DFT results

According to r2SCAN meta-GGA, N at the Σ19(331)[1-10] STGB in fcc Cu (ground-state solute position, one solute per 1.11 nm² of boundary) has a minimum N-Cu distance from the solute of 2.04 Å, a q_Bader of the N solute of -1.20 e and a Voronoi volume VV of solute N of 8.4 Å3.